crystal & space group & method & lowest optical phonon frequency at Γ (imaginary shown as negative) [1/cm] \\
\hline
MgPt2Al & P21 & DFT (PBEsol) & 72.80 \\
SnPtSSe3 & C2/m & rev-vdW-DF2 & 30.16 \\
V2N & I4_1/amd & PET-MAD-S 1.6 (machine-learned potential) & 185.0 \\
MoSiC2 & P6_3mc & MACE-MPA-0 (machine-learned potential) & 80.55 \\
Hf2PtNiGe2 & R3m & SevenNet-0 (machine-learned potential) & 53.65 \\
Ti2CO & R-3m & DFT (PBEsol) & 248.1 \\
ZrCuInBi & P4/nmm & PET-OMat-S (machine-learned potential) & 36.17 \\
CoNiAl2 & P2_1 & PET-OMat-S (machine-learned potential) & 140.5 \\
MgZn5O6 & P31m & rigid-ion Morse (force field) & 115.5 \\
TlSbPBr & R3m & PET-OMat-S (machine-learned potential) & 34.53 \\
ordered CuCl0.5Br0.5 & Pmc2_1 & DFT (PBEsol) & 18.83 \\
MnVO4 & Cmmm & PET-OMat-S (machine-learned potential) & 104.8 \\
AlVC2 & P6_3mc & MACE-MPA-0 (machine-learned potential) & 123.8 \\
MgHgZnTe3 & P3m1 & DFT (PBE) & 23.34 \\
ordered W0.5Mo0.5STe & Cm & rVV10 & 89.44 \\
ordered Mg0.5Hg0.25Zn0.25Te & R3m & DFT (PBE) & 20.97 \\
Li3Mg2 & C2/m & DFT (PBE) & 109.8 \\
Cd3SSeTe & Imm2 & DFT (PBE) & 36.02 \\
Ba2PtAuAs2 & P-6m2 & PET-MAD-S 1.6 (machine-learned potential) & 48.79 \\
ordered WGe0.5Si1.5 & Amm2 & DFT (PBE) & 134.2 \\
Hf2ZrS6 & C2/m & PET-OMAD-S+D3(BJ) (machine-learned potential) & 58.87 \\
Fe2PtPd & Pmmm & EAM (force field) & 81.71 \\
HfMoN2 & P-6m2 & DFT (PBEsol) & 156.3 \\
Sn2SiGe3 & Cm & DFT (PBE) & 59.41 \\